Relaxed structures from a DFT study of Ti at the coincidence interface of Ru(0001) with β-Si3N4(0001)

They can include metastable forms and reference structures, such as a clean host or a free molecule. Learned potentials proposed many of the starting structures, and made any amorphous part.

A periodic cell (N96Ru149Si72Ti), relaxed in r2SCAN with the first 67 atoms held:
318
Lattice="13.5215 0 0 -6.7608 11.71 0 0 0 24.551" pbc="T T T"
Ru 2.24 0.791 0.638
Ru 4.955 5.45 0.638
Ru -3.128 5.488 0.618
Ru -0.438 5.472 0.638
Ru 6.314 7.772 0.618
Ru -3.189 10.163 0.618
Ru 4.944 0.763 0.735
Ru -0.457 0.888 0.662
Ru -1.814 3.144 0.735
Ru 6.22 3.066 0.662
Ru 9.002 3.11 0.68
Ru 7.588 5.405 0.707
Ru -1.715 7.775 0.707
Ru 0.995 7.759 0.662
Ru 3.627 7.806 0.735
Ru -0.434 10.147 0.68
Ru -5.877 10.243 0.707
Ru 4.95 10.166 0.68
Ru 7.614 0.785 0.839
Ru 10.392 0.82 0.839
Ru 3.578 3.05 0.823
Ru 0.849 3.183 0.823
Ru 2.329 5.48 0.823
Ru -4.508 7.808 0.788
Ru 2.273 10.108 0.839
N 11.282 1.07 21.818
N 2.063 1.39 21.819
N 6.953 1.432 21.818
N 4.525 4.998 21.819
N 0.169 5.326 21.819
N 8.827 5.316 21.804
N -2.257 8.893 21.804
N 2.044 9.211 21.818
N 6.948 9.215 21.804
Si 9.543 3.704 21.879
Si -1.563 5.524 21.944
Si 5.563 6.399 21.944
Si 5.194 9.401 21.879
Si -1.219 10.318 21.879
Si -4.003 11.5 21.944
N 4.497 0.027 22.009
Si 5.221 1.648 21.953
Si -1.186 2.462 21.953
N -2.228 3.9 22.009
Si 2.723 7.603 21.953
N 4.488 7.787 22.009
N 9.013 0.001 23.216
Si 10.805 0.17 23.215
Si 7.971 1.469 23.215
N 8.974 2.833 23.203
N 2.252 3.904 23.213
Si 8.375 6.158 23.232
N -4.508 7.808 23.184
Si -2.761 8.08 23.232
Si 7.904 9.185 23.232
Si 1.502 10.075 23.215
N -0.181 10.261 23.203
N 4.724 10.329 23.203
Si 1.597 2.174 23.281
Si 4.079 4.202 23.281
Si 1.082 5.337 23.281
N -0.166 2.264 23.372
N 4.882 2.631 23.372
N -2.109 6.414 23.38
N 6.606 6.427 23.38
N 2.041 6.818 23.372
N -4.501 10.583 23.38
Ru 10.342 3.918 2.737
Ru 4.985 8.598 2.745
Ru -1.803 10.898 2.737
Ru 0.915 1.538 2.78
Ru 3.597 1.506 2.807
Ru 6.291 1.567 2.789
Ru 11.736 1.575 2.788
Ru -0.492 3.935 2.808
Ru 2.255 3.901 2.82
Ru 4.969 3.923 2.78
Ru 7.651 3.887 2.763
Ru -1.825 6.232 2.842
Ru 0.879 6.242 2.777
Ru 9.013 6.199 2.756
Ru 3.659 6.259 2.807
Ru 6.314 6.267 2.843
Ru -3.115 8.605 2.758
Ru -0.43 8.586 2.763
Ru 2.26 8.565 2.787
Ru 7.627 8.613 2.759
Ru -4.488 10.914 2.845
Ru 6.304 10.944 2.767
Ru 8.995 1.579 2.865
Ru 0.896 10.9 2.863
Ru 3.633 10.938 2.864
Ru 2.251 0.772 4.913
Ru 4.962 0.765 4.937
Ru 7.649 0.772 4.936
Ru 10.371 0.79 4.934
Ru 13.069 0.777 4.928
Ru 0.889 3.109 4.925
Ru 3.62 3.108 4.929
Ru 6.311 3.114 4.927
Ru 9.018 3.135 4.922
Ru 11.71 3.112 4.934
Ru 7.669 5.448 4.904
Ru 10.358 5.447 4.921
Ru -0.451 5.463 4.907
Ru 2.252 5.469 4.924
Ru 4.964 5.458 4.912
Ru -1.798 7.809 4.9
Ru 0.9 7.799 4.924
Ru 3.611 7.808 4.936
Ru 6.305 7.811 4.924
Ru 9.017 7.798 4.902
Ru -3.142 10.141 4.921
Ru -0.47 10.136 4.924
Ru 2.264 10.128 4.933
Ru 4.973 10.126 4.924
Ru 7.652 10.142 4.912
Ru 2.257 3.895 7.044
Ru 9.025 6.254 7.043
Ru -3.167 8.576 7.043
Ru 7.684 8.578 7.03
Ru 9.027 1.55 7.093
Ru 11.741 1.535 7.097
Ru 0.901 1.556 7.096
Ru 3.614 1.573 7.097
Ru 6.318 1.574 7.093
Ru -0.434 3.878 7.092
Ru 4.959 3.895 7.1
Ru 7.677 3.885 7.066
Ru 10.379 3.874 7.07
Ru -1.796 6.244 7.075
Ru 0.914 6.235 7.083
Ru 3.6 6.216 7.078
Ru 6.316 6.216 7.081
Ru -0.451 8.59 7.064
Ru 2.233 8.581 7.076
Ru 4.945 8.579 7.089
Ru -4.514 10.917 7.09
Ru -1.791 10.936 7.073
Ru 0.905 10.922 7.092
Ru 3.6 10.912 7.095
Ru 6.315 10.911 7.062
Ru 7.74 5.436 9.14
Ru 10.359 5.454 9.143
Ru 6.332 7.797 9.14
Ru -1.827 7.856 9.145
Ru 2.251 0.798 9.163
Ru 4.969 0.842 9.212
Ru 7.67 0.782 9.219
Ru 10.382 0.754 9.224
Ru -1.74 3.062 9.215
Ru 6.332 3.149 9.247
Ru 9.026 3.096 9.21
Ru -0.422 5.445 9.155
Ru 4.94 5.45 9.181
Ru 0.852 7.792 9.237
Ru 3.535 7.762 9.202
Ru 9.021 7.791 9.222
Ru -3.151 10.124 9.152
Ru -0.442 10.147 9.212
Ru 2.245 10.127 9.233
Ru 4.953 10.127 9.215
Ru 7.617 10.078 9.181
Ru 13.1 0.723 9.26
Ru 0.901 3.078 9.259
Ru 3.638 3.129 9.268
Ru 2.225 5.468 9.261
Ru 6.385 6.232 11.115
Ru -1.834 6.264 11.1
Ru -4.51 10.88 11.111
Ru 10.505 3.898 11.22
Ti 4.83 8.389 11.174
Ru -1.871 11.032 11.221
Ru 11.73 1.397 11.3
Ru 9.044 1.502 11.266
Ru 6.434 1.63 11.286
Ru 2.245 3.878 11.258
Ru 7.703 3.978 11.327
Ru 0.825 6.213 11.343
Ru 9.047 6.178 11.305
Ru -3.121 8.631 11.305
Ru -0.567 8.558 11.321
Ru 2.084 8.648 11.299
Ru 7.639 8.565 11.312
Ru 3.552 10.902 11.296
Ru 0.939 10.972 11.272
Ru 0.979 1.512 11.358
Ru 3.577 1.639 11.376
Ru -0.35 3.888 11.374
Ru 4.994 3.977 11.368
Ru 3.543 6.094 11.429
Ru 6.374 10.797 11.38
N 2.1 1.405 13.224
N 4.513 5.075 13.223
N 0.158 5.315 13.219
N 8.67 5.302 13.227
N -2.152 8.78 13.225
N 6.996 9.403 13.214
N 11.306 1.231 13.336
N 6.818 1.397 13.322
Si 5.11 1.569 13.33
Si -1.209 2.62 13.332
Si 9.384 3.742 13.313
Si -1.576 5.604 13.28
Si 5.63 6.455 13.269
Si 2.894 7.594 13.321
N 4.645 7.964 13.338
N 2.159 9.155 13.315
Si 5.287 9.614 13.344
Si -1.155 10.176 13.311
Si -4.05 11.465 13.283
N 11.147 3.991 13.355
N -2.254 11.58 13.358
N 2.259 3.927 14.515
N 9.011 0.024 14.561
Si 10.758 0.288 14.648
Si 7.916 1.41 14.628
Si 1.572 2.316 14.62
Si 3.995 4.144 14.615
Si 1.212 5.331 14.611
Si 8.273 6.226 14.636
N -4.512 7.828 14.57
Si -2.757 7.988 14.637
Si 7.989 9.266 14.633
Si 1.597 10.09 14.631
N -0.173 2.536 14.728
N 4.671 2.516 14.721
N 8.936 2.848 14.707
N -2.045 6.408 14.741
N 6.551 6.421 14.739
N 2.281 6.733 14.713
N -0.159 10.241 14.708
N -4.515 10.666 14.746
N 4.745 10.408 14.752
N 4.517 0.02 16.109
N 11.262 1.088 16.13
N 2.025 1.45 16.097
N 6.971 1.443 16.114
Si 5.221 1.642 16.141
Si -1.204 2.496 16.148
Si 9.499 3.73 16.118
N -2.256 3.915 16.111
N 4.514 4.96 16.097
N 8.777 5.346 16.087
N 0.234 5.364 16.09
Si -1.53 5.528 16.14
Si 5.537 6.405 16.142
Si 2.748 7.635 16.142
N 4.501 7.838 16.127
N -2.248 8.861 16.09
N 2.041 9.249 16.114
N 6.984 9.264 16.09
Si 5.225 9.455 16.136
Si -1.204 10.29 16.118
Si -4.004 11.548 16.144
N 9.013 0.015 17.534
Si 10.771 0.211 17.547
Si 7.967 1.44 17.538
Si 1.541 2.303 17.54
N 2.255 3.919 17.519
Si 4.012 4.108 17.536
Si 1.213 5.346 17.534
Si 8.295 6.205 17.528
N -4.507 7.819 17.517
Si -2.749 8.006 17.527
Si 7.975 9.249 17.526
Si 1.542 10.106 17.541
N -0.218 2.476 17.585
N 4.74 2.498 17.581
N 8.995 2.882 17.552
N -2.013 6.395 17.576
N 6.533 6.376 17.578
N 2.24 6.783 17.578
N -0.221 10.274 17.554
N 4.745 10.311 17.569
N -4.519 10.691 17.576
N 4.504 0.012 19.028
N 11.286 1.048 18.989
N 2.018 1.432 18.982
N 6.98 1.461 18.98
Si 5.22 1.63 19.025
Si -1.207 2.487 19.03
Si 9.513 3.725 18.989
N -2.251 3.914 19.029
N 4.52 4.949 18.984
N 8.776 5.335 18.966
N 0.223 5.359 18.979
Si -1.537 5.529 19.02
Si 5.548 6.388 19.023
Si 2.748 7.624 19.026
N 4.507 7.813 19.035
N -2.24 8.851 18.968
N 2.013 9.233 18.981
N 6.985 9.262 18.967
Si 5.221 9.43 18.995
Si -1.214 10.294 18.99
Si -4.012 11.532 19.022
N 9.013 0.005 20.44
Si 10.776 0.185 20.41
Si 7.975 1.442 20.407
Si 1.539 2.291 20.419
N 9.017 2.872 20.418
N 2.253 3.909 20.441
Si 4.011 4.099 20.417
Si 1.208 5.336 20.416
Si 8.297 6.199 20.398
N -4.508 7.811 20.417
Si -2.753 7.997 20.396
Si 7.976 9.239 20.396
Si 1.528 10.098 20.409
N -0.232 10.286 20.42
N 4.733 10.279 20.424
N -0.216 2.468 20.473
N 4.736 2.491 20.471
N -2.029 6.386 20.466
N 6.54 6.378 20.467
N 2.239 6.768 20.468
N -4.512 10.671 20.465

A periodic cell (N96Ru149Si72Ti), relaxed in r2SCAN with the first 67 atoms held:
318
Lattice="13.5215 0 0 -6.7608 11.71 0 0 0 24.551" pbc="T T T"
Ru 2.24 0.791 0.638
Ru 4.955 5.45 0.638
Ru -3.128 5.488 0.618
Ru -0.438 5.472 0.638
Ru 6.314 7.772 0.618
Ru -3.189 10.163 0.618
Ru 4.944 0.763 0.735
Ru -0.457 0.888 0.662
Ru -1.814 3.144 0.735
Ru 6.22 3.066 0.662
Ru 9.002 3.11 0.68
Ru 7.588 5.405 0.707
Ru -1.715 7.775 0.707
Ru 0.995 7.759 0.662
Ru 3.627 7.806 0.735
Ru -0.434 10.147 0.68
Ru -5.877 10.243 0.707
Ru 4.95 10.166 0.68
Ru 7.614 0.785 0.839
Ru 10.392 0.82 0.839
Ru 3.578 3.05 0.823
Ru 0.849 3.183 0.823
Ru 2.329 5.48 0.823
Ru -4.508 7.808 0.788
Ru 2.273 10.108 0.839
N 11.282 1.07 21.818
N 2.063 1.39 21.819
N 6.953 1.432 21.818
N 4.525 4.998 21.819
N 0.169 5.326 21.819
N 8.827 5.316 21.804
N -2.257 8.893 21.804
N 2.044 9.211 21.818
N 6.948 9.215 21.804
Si 9.543 3.704 21.879
Si -1.563 5.524 21.944
Si 5.563 6.399 21.944
Si 5.194 9.401 21.879
Si -1.219 10.318 21.879
Si -4.003 11.5 21.944
N 4.497 0.027 22.009
Si 5.221 1.648 21.953
Si -1.186 2.462 21.953
N -2.228 3.9 22.009
Si 2.723 7.603 21.953
N 4.488 7.787 22.009
N 9.013 0.001 23.216
Si 10.805 0.17 23.215
Si 7.971 1.469 23.215
N 8.974 2.833 23.203
N 2.252 3.904 23.213
Si 8.375 6.158 23.232
N -4.508 7.808 23.184
Si -2.761 8.08 23.232
Si 7.904 9.185 23.232
Si 1.502 10.075 23.215
N -0.181 10.261 23.203
N 4.724 10.329 23.203
Si 1.597 2.174 23.281
Si 4.079 4.202 23.281
Si 1.082 5.337 23.281
N -0.166 2.264 23.372
N 4.882 2.631 23.372
N -2.109 6.414 23.38
N 6.606 6.427 23.38
N 2.041 6.818 23.372
N -4.501 10.583 23.38
Ru 10.338 3.921 2.735
Ru 4.986 8.603 2.736
Ru -1.804 10.901 2.737
Ru 0.917 1.546 2.783
Ru 3.595 1.511 2.81
Ru 6.29 1.57 2.788
Ru 11.735 1.579 2.792
Ru -0.49 3.939 2.809
Ru 2.251 3.905 2.825
Ru 4.969 3.927 2.778
Ru 7.65 3.892 2.762
Ru -1.828 6.238 2.841
Ru 0.879 6.245 2.783
Ru 9.011 6.203 2.757
Ru 3.658 6.266 2.806
Ru 6.313 6.271 2.842
Ru -3.116 8.609 2.757
Ru -0.431 8.589 2.763
Ru 2.259 8.568 2.786
Ru 7.625 8.614 2.757
Ru -4.486 10.915 2.841
Ru 6.3 10.946 2.762
Ru 8.993 1.583 2.864
Ru 0.894 10.903 2.863
Ru 3.633 10.94 2.862
Ru 2.253 0.778 4.907
Ru 4.958 0.774 4.936
Ru 7.644 0.78 4.933
Ru 10.368 0.795 4.931
Ru 13.063 0.782 4.915
Ru 3.617 3.114 4.923
Ru 6.31 3.122 4.928
Ru 9.012 3.144 4.922
Ru 11.701 3.122 4.928
Ru -0.453 5.476 4.904
Ru 2.25 5.484 4.921
Ru 4.96 5.464 4.909
Ru 7.664 5.458 4.906
Ru 10.356 5.455 4.919
Ru -4.509 7.808 4.905
Ru -1.802 7.818 4.902
Ru 0.901 7.807 4.926
Ru 3.609 7.818 4.934
Ru 6.302 7.819 4.921
Ru -3.144 10.146 4.92
Ru -0.472 10.142 4.925
Ru 2.26 10.137 4.932
Ru 4.97 10.134 4.922
Ru 7.65 10.151 4.902
Ru 0.888 3.12 4.952
Ru 2.261 3.914 7.042
Ru 9.018 6.264 7.046
Ru -3.172 8.586 7.047
Ru 7.672 8.58 7.046
Ru 0.902 1.56 7.074
Ru 3.601 1.589 7.101
Ru 6.314 1.586 7.09
Ru 9.017 1.567 7.088
Ru 11.741 1.557 7.088
Ru -0.447 3.899 7.07
Ru 4.955 3.901 7.095
Ru 7.67 3.905 7.069
Ru 10.371 3.892 7.073
Ru 0.907 6.243 7.096
Ru 3.586 6.244 7.098
Ru 6.314 6.243 7.082
Ru -1.805 6.258 7.081
Ru -0.455 8.6 7.067
Ru 2.235 8.584 7.09
Ru 4.942 8.59 7.072
Ru -4.515 10.928 7.084
Ru -1.795 10.946 7.07
Ru 0.897 10.937 7.088
Ru 3.602 10.926 7.087
Ru 6.301 10.925 7.065
Ru 10.349 5.477 9.149
Ru 13.071 0.742 9.231
Ru 2.258 0.79 9.173
Ru 7.662 0.796 9.216
Ru 10.375 0.771 9.212
Ru 4.962 0.855 9.213
Ru -1.761 3.073 9.207
Ru 9.014 3.117 9.213
Ru 6.332 3.164 9.25
Ru -0.438 5.472 9.166
Ru 4.937 5.451 9.166
Ru 7.723 5.46 9.154
Ru 0.859 7.812 9.249
Ru 3.541 7.781 9.216
Ru 6.319 7.818 9.151
Ru 9.009 7.809 9.234
Ru -1.833 7.868 9.154
Ru -3.155 10.132 9.151
Ru 2.236 10.147 9.217
Ru 4.941 10.146 9.209
Ru 7.622 10.099 9.154
Ru -0.445 10.161 9.209
Ti 0.914 3.085 9.328
Ru 3.649 3.14 9.275
Ru 2.221 5.497 9.262
Ru -1.846 6.281 11.116
Ru 6.361 6.266 11.111
Ru -4.519 10.862 11.122
Ru 10.488 3.921 11.218
Ru 4.899 8.469 11.227
Ru -1.87 11.034 11.219
Ru 11.734 1.428 11.282
Ru 9.04 1.51 11.266
Ru 6.432 1.647 11.289
Ru 2.241 3.902 11.275
Ru 7.689 4.01 11.335
Ru 0.816 6.213 11.345
Ru 9.042 6.194 11.311
Ru -3.12 8.64 11.317
Ru -0.552 8.578 11.326
Ru 7.596 8.596 11.315
Ru 2.132 8.66 11.29
Ru 3.544 10.942 11.263
Ru 6.379 10.866 11.308
Ru 0.927 10.981 11.266
Ru 0.967 1.446 11.394
Ru 3.553 1.661 11.378
Ru -0.371 3.92 11.368
Ru 4.983 3.992 11.368
Ru 3.542 6.169 11.382
N 2.133 1.403 13.239
N 4.516 5.029 13.227
N 0.175 5.3 13.226
N 8.668 5.281 13.225
N -2.144 8.766 13.225
N 7.016 9.355 13.235
N 11.307 1.205 13.32
N 6.825 1.379 13.321
Si 5.114 1.548 13.329
Si -1.21 2.597 13.331
Si 9.385 3.72 13.314
Si -1.563 5.576 13.282
Si 5.636 6.382 13.286
Si 2.875 7.555 13.334
N 2.161 9.115 13.324
Si 5.312 9.531 13.313
Si -1.147 10.163 13.312
Si -4.041 11.456 13.289
N 11.146 3.971 13.358
N 4.642 7.881 13.361
N -2.245 11.562 13.358
N 2.262 3.908 14.533
Si 10.769 0.252 14.628
Si 7.923 1.387 14.629
Si 1.58 2.3 14.625
Si 3.998 4.115 14.622
Si 1.215 5.307 14.624
Si 8.286 6.203 14.64
N -4.496 7.802 14.58
Si -2.743 7.965 14.638
Si 8.006 9.24 14.644
Si 1.604 10.064 14.629
N 2.258 11.707 14.554
N -0.17 2.514 14.724
N 4.679 2.492 14.724
N 8.939 2.827 14.71
N -2.032 6.385 14.741
N 6.564 6.382 14.747
N 2.28 6.705 14.729
N -0.152 10.224 14.709
N 4.753 10.364 14.707
N -4.506 10.648 14.749
N 4.523 0.001 16.113
N 11.273 1.056 16.114
N 2.028 1.432 16.103
N 6.977 1.422 16.115
Si 5.227 1.623 16.143
Si -1.2 2.471 16.143
Si 9.504 3.709 16.119
N 11.27 3.892 16.113
N 4.518 4.94 16.1
N 0.235 5.341 16.099
N 8.788 5.327 16.092
Si -1.527 5.507 16.143
Si 5.543 6.381 16.146
Si 2.752 7.616 16.147
N 4.508 7.816 16.114
N -2.239 8.842 16.09
N 2.047 9.23 16.117
N 6.992 9.245 16.093
Si 5.233 9.436 16.118
Si -1.198 10.273 16.118
Si -3.999 11.532 16.147
N 9.018 0 17.532
Si 10.775 0.194 17.538
Si 7.971 1.425 17.54
Si 1.543 2.288 17.542
N 2.258 3.904 17.526
Si 4.014 4.093 17.539
Si 1.216 5.331 17.541
Si 8.301 6.191 17.529
N -4.503 7.807 17.52
Si -2.745 7.992 17.528
Si 7.978 9.236 17.531
Si 1.546 10.092 17.54
N -0.216 2.459 17.583
N 4.745 2.484 17.581
N 9 2.866 17.555
N -2.012 6.38 17.576
N 6.538 6.362 17.58
N 2.244 6.768 17.584
N -0.216 10.261 17.555
N 4.749 10.293 17.554
N -4.514 10.678 17.58
N 4.507 0.003 19.03
N 11.289 1.036 18.981
N 2.019 1.423 18.986
N 6.983 1.451 18.981
Si 5.223 1.62 19.027
Si -1.206 2.476 19.026
Si 9.515 3.715 18.99
N -2.249 3.905 19.029
N 4.523 4.94 18.984
N 0.225 5.35 18.983
N 8.779 5.325 18.968
Si -1.536 5.52 19.022
Si 5.551 6.379 19.023
Si 2.75 7.615 19.028
N 4.509 7.804 19.03
N -2.237 8.841 18.967
N 2.016 9.225 18.983
N 6.986 9.254 18.968
Si 5.223 9.421 18.989
Si -1.211 10.285 18.989
Si -4.009 11.523 19.024
N 9.014 0.001 20.44
Si 10.777 0.181 20.407
Si 7.977 1.437 20.409
Si 1.539 2.287 20.419
N 9.019 2.867 20.42
N 2.254 3.905 20.443
Si 4.012 4.095 20.418
Si 1.21 5.332 20.419
Si 8.298 6.195 20.397
N -4.507 7.808 20.418
Si -2.752 7.993 20.396
Si 7.976 9.235 20.398
Si 1.529 10.094 20.408
N -0.23 10.281 20.421
N 4.734 10.274 20.419
N -0.216 2.463 20.471
N 4.737 2.486 20.47
N -2.029 6.382 20.466
N 6.541 6.374 20.468
N 2.241 6.763 20.471
N -4.511 10.666 20.468

A periodic cell (N96Ru149Si72Ti), relaxed in r2SCAN with the first 67 atoms held:
318
Lattice="13.5215 0 0 -6.7608 11.71 0 0 0 24.551" pbc="T T T"
Ru 2.24 0.791 0.638
Ru 4.955 5.45 0.638
Ru -3.128 5.488 0.618
Ru -0.438 5.472 0.638
Ru 6.314 7.772 0.618
Ru -3.189 10.163 0.618
Ru 4.944 0.763 0.735
Ru -0.457 0.888 0.662
Ru -1.814 3.144 0.735
Ru 6.22 3.066 0.662
Ru 9.002 3.11 0.68
Ru 7.588 5.405 0.707
Ru -1.715 7.775 0.707
Ru 0.995 7.759 0.662
Ru 3.627 7.806 0.735
Ru -0.434 10.147 0.68
Ru -5.877 10.243 0.707
Ru 4.95 10.166 0.68
Ru 7.614 0.785 0.839
Ru 10.392 0.82 0.839
Ru 3.578 3.05 0.823
Ru 0.849 3.183 0.823
Ru 2.329 5.48 0.823
Ru -4.508 7.808 0.788
Ru 2.273 10.108 0.839
N 11.282 1.07 21.818
N 2.063 1.39 21.819
N 6.953 1.432 21.818
N 4.525 4.998 21.819
N 0.169 5.326 21.819
N 8.827 5.316 21.804
N -2.257 8.893 21.804
N 2.044 9.211 21.818
N 6.948 9.215 21.804
Si 9.543 3.704 21.879
Si -1.563 5.524 21.944
Si 5.563 6.399 21.944
Si 5.194 9.401 21.879
Si -1.219 10.318 21.879
Si -4.003 11.5 21.944
N 4.497 0.027 22.009
Si 5.221 1.648 21.953
Si -1.186 2.462 21.953
N -2.228 3.9 22.009
Si 2.723 7.603 21.953
N 4.488 7.787 22.009
N 9.013 0.001 23.216
Si 10.805 0.17 23.215
Si 7.971 1.469 23.215
N 8.974 2.833 23.203
N 2.252 3.904 23.213
Si 8.375 6.158 23.232
N -4.508 7.808 23.184
Si -2.761 8.08 23.232
Si 7.904 9.185 23.232
Si 1.502 10.075 23.215
N -0.181 10.261 23.203
N 4.724 10.329 23.203
Si 1.597 2.174 23.281
Si 4.079 4.202 23.281
Si 1.082 5.337 23.281
N -0.166 2.264 23.372
N 4.882 2.631 23.372
N -2.109 6.414 23.38
N 6.606 6.427 23.38
N 2.041 6.818 23.372
N -4.501 10.583 23.38
Ru 10.343 3.921 2.74
Ru 4.988 8.602 2.735
Ru -1.802 10.901 2.737
Ru 0.919 1.543 2.777
Ru 3.599 1.51 2.807
Ru 6.291 1.571 2.787
Ru 11.733 1.577 2.794
Ru -0.49 3.941 2.805
Ru 2.256 3.905 2.819
Ru 4.97 3.927 2.78
Ru 7.651 3.893 2.761
Ru -1.823 6.237 2.845
Ru 0.881 6.247 2.78
Ru 9.014 6.203 2.758
Ru 3.66 6.266 2.808
Ru 6.315 6.271 2.842
Ru -3.114 8.609 2.758
Ru -0.429 8.588 2.764
Ru 2.261 8.566 2.786
Ru 7.627 8.614 2.757
Ru -4.483 10.917 2.843
Ru 6.303 10.947 2.767
Ru 8.998 1.581 2.869
Ru 0.897 10.905 2.868
Ru 3.635 10.944 2.865
Ru -0.445 0.779 4.916
Ru 2.255 0.779 4.909
Ru 4.963 0.773 4.935
Ru 7.646 0.778 4.93
Ru 0.89 3.117 4.922
Ru 3.621 3.117 4.927
Ru 6.313 3.121 4.926
Ru 9.02 3.15 4.916
Ru 11.708 3.13 4.929
Ru -0.449 5.472 4.909
Ru 2.256 5.481 4.927
Ru 4.966 5.465 4.911
Ru 7.668 5.46 4.906
Ru 10.359 5.454 4.922
Ru -4.505 7.808 4.905
Ru -1.796 7.817 4.904
Ru 0.905 7.807 4.927
Ru 3.612 7.819 4.934
Ru 6.308 7.819 4.921
Ru -3.138 10.148 4.922
Ru -0.467 10.142 4.926
Ru 2.261 10.136 4.927
Ru 4.981 10.135 4.918
Ru 7.655 10.15 4.905
Ru 10.371 0.795 4.957
Ru 2.259 3.907 7.043
Ru 9.025 6.266 7.046
Ru -3.163 8.587 7.047
Ru 7.682 8.577 7.044
Ru 0.911 1.571 7.092
Ru 3.62 1.585 7.094
Ru 6.322 1.587 7.098
Ru 9.017 1.57 7.08
Ru 11.752 1.558 7.078
Ru -0.427 3.896 7.094
Ru 4.963 3.903 7.091
Ru 7.677 3.906 7.075
Ru 10.378 3.881 7.077
Ru 0.916 6.25 7.091
Ru 3.595 6.245 7.094
Ru 6.324 6.245 7.082
Ru -1.793 6.258 7.079
Ru -0.445 8.596 7.067
Ru 2.244 8.586 7.098
Ru 4.95 8.593 7.078
Ru -4.502 10.931 7.081
Ru -1.788 10.949 7.074
Ru 0.914 10.942 7.092
Ru 3.613 10.921 7.07
Ru 6.303 10.93 7.071
Ru 10.358 5.47 9.148
Ru 7.631 10.099 9.148
Ru -0.4 0.74 9.242
Ru 2.266 0.81 9.158
Ru 7.656 0.787 9.229
Ti 10.379 0.784 9.238
Ru 4.968 0.86 9.219
Ru -1.743 3.103 9.211
Ru 9.026 3.13 9.225
Ru -0.418 5.465 9.163
Ru 4.947 5.455 9.165
Ru 7.729 5.463 9.157
Ru -4.498 7.81 9.234
Ru 0.869 7.804 9.25
Ru 3.547 7.779 9.215
Ru 6.33 7.816 9.152
Ru -1.82 7.868 9.154
Ru -3.143 10.135 9.15
Ru 2.237 10.148 9.229
Ru -0.434 10.161 9.212
Ru 4.969 10.151 9.227
Ru 0.914 3.094 9.26
Ru 3.642 3.145 9.267
Ru 6.331 3.163 9.25
Ru 2.231 5.484 9.265
Ru -1.834 6.281 11.112
Ru 6.367 6.269 11.118
Ru -4.507 10.883 11.107
Ru 10.511 3.913 11.219
Ru 4.909 8.46 11.22
Ru -1.866 11.039 11.223
Ru 11.75 1.443 11.281
Ru 9.08 1.515 11.291
Ru 6.441 1.646 11.296
Ru 2.259 3.903 11.262
Ru 7.686 4.014 11.335
Ru 9.051 6.197 11.31
Ru -3.11 8.642 11.311
Ru -0.541 8.568 11.323
Ru 7.61 8.597 11.309
Ru 2.137 8.652 11.292
Ru 6.389 10.856 11.322
Ru 0.939 10.978 11.268
Ru 3.578 10.96 11.289
Ru 0.984 1.518 11.35
Ru 3.578 1.662 11.383
Ru -0.334 3.909 11.374
Ru 4.979 3.996 11.36
Ru 0.83 6.222 11.359
Ru 3.547 6.169 11.383
N 2.099 1.387 13.223
N 4.503 5.028 13.226
N 0.147 5.298 13.226
N 8.662 5.279 13.224
N -2.163 8.765 13.23
N 6.996 9.373 13.224
N 11.257 1.207 13.313
N 6.803 1.386 13.325
Si 5.096 1.548 13.335
Si -1.231 2.59 13.318
Si 9.372 3.715 13.309
Si -1.588 5.582 13.285
Si 5.622 6.385 13.286
Si 2.857 7.551 13.335
N 2.128 9.102 13.328
Si 5.286 9.54 13.305
Si -1.167 10.159 13.315
Si -4.056 11.447 13.283
N 11.134 3.97 13.359
N 4.626 7.882 13.363
N -2.262 11.562 13.36
N 2.244 3.9 14.52
Si 10.745 0.252 14.628
Si 7.905 1.387 14.628
Si 1.557 2.29 14.615
Si 3.981 4.114 14.622
Si 1.196 5.3 14.621
Si 8.272 6.201 14.637
N 9.004 7.803 14.576
Si -2.764 7.967 14.641
Si 7.986 9.242 14.638
Si 1.583 10.058 14.63
N 2.235 11.702 14.553
N -0.191 2.503 14.714
N 4.659 2.491 14.729
N 8.923 2.827 14.709
N -2.054 6.387 14.746
N 6.55 6.38 14.746
N 2.267 6.694 14.729
N -0.171 10.223 14.71
N 4.733 10.365 14.706
N -4.52 10.646 14.745
N 4.509 0.001 16.113
N 11.255 1.054 16.113
N 2.012 1.429 16.095
N 6.963 1.423 16.117
Si 5.213 1.622 16.146
Si -1.215 2.469 16.138
Si 9.49 3.708 16.117
N 11.256 3.89 16.11
N 4.503 4.939 16.099
N 0.22 5.337 16.099
N 8.775 5.327 16.09
Si -1.542 5.505 16.145
Si 5.531 6.38 16.145
Si 2.738 7.611 16.145
N 4.494 7.814 16.113
N -2.255 8.842 16.092
N 2.031 9.225 16.116
N 6.977 9.246 16.09
Si 5.217 9.436 16.116
Si -1.212 10.272 16.12
Si -4.012 11.53 16.143
Si 10.764 0.192 17.539
Si 7.961 1.424 17.539
Si 1.531 2.286 17.536
N 2.247 3.902 17.522
Si 4.004 4.092 17.54
Si 1.205 5.329 17.539
Si 8.291 6.19 17.527
N 9.008 7.805 17.519
Si -2.756 7.991 17.53
Si 7.967 9.235 17.527
Si 1.536 10.089 17.539
N 2.246 11.708 17.531
N -0.227 2.457 17.577
N 4.734 2.483 17.584
N 8.99 2.865 17.555
N -2.021 6.379 17.579
N 6.528 6.36 17.578
N 2.234 6.765 17.584
N -0.227 10.26 17.555
N 4.739 10.292 17.554
N -4.525 10.677 17.578
N 4.5 0.002 19.03
N 11.282 1.035 18.98
N 2.012 1.422 18.981
N 6.977 1.45 18.983
Si 5.216 1.619 19.028
Si -1.212 2.475 19.024
Si 9.509 3.714 18.988
N -2.255 3.904 19.029
N 4.516 4.939 18.984
N 0.218 5.348 18.984
N 8.772 5.325 18.966
Si -1.542 5.519 19.023
Si 5.544 6.378 19.023
Si 2.743 7.614 19.027
N 4.502 7.803 19.029
N -2.244 8.841 18.968
N 2.009 9.223 18.982
N 6.98 9.253 18.967
Si 5.216 9.421 18.989
Si -1.218 10.284 18.99
Si -4.016 11.522 19.022
N 9.012 0 20.44
Si 10.774 0.181 20.408
Si 7.974 1.437 20.408
Si 1.536 2.286 20.417
N 9.016 2.867 20.42
N 2.251 3.904 20.442
Si 4.009 4.094 20.419
Si 1.207 5.331 20.418
Si 8.295 6.194 20.396
N 9.012 7.807 20.418
Si -2.755 7.992 20.398
Si 7.973 9.234 20.396
Si 1.526 10.093 20.408
N -0.233 10.281 20.419
N 4.731 10.274 20.42
N -0.219 2.462 20.469
N 4.734 2.486 20.472
N -2.032 6.382 20.467
N 6.538 6.374 20.466
N 2.238 6.763 20.471
N -4.515 10.666 20.467
